First-principles data

Within LDA, the (010) surface of orthorhombic MoSi₂C₃ (space group Imm2) (19.3 Å thick layer) is found to have a calculated band gap of 0.00 eV.